Computed values

the gas-phase ligand exchange Ta(CH3)4Cl + Al(CH3)3 → Ta(CH3)5 + Al(CH3)2Cl / ωB97X-D3(BJ) / d(Ta–C) of the new bond in the first product 2.17 Å / Mayer bond order of the new Ta-C bond in the first product 1.06 / Hirshfeld partial charge on the Ta atom of the first product 0.73 e / r_Al–Cl (new bond in product 2) 2.11 Å / Al–Cl Mayer bond order in the second product (new bond) 1.14 / partial atomic charge of aluminum in the second product (Hirshfeld method) 0.58 e